1. Ti8C5 in R-3m, #166: r2SCAN product of λ and the phonons' mean square energy in r2SCAN, with any correction for spin-orbit coupling 399 meV², logarithmic mean energy of the phonons that couple 38.9 meV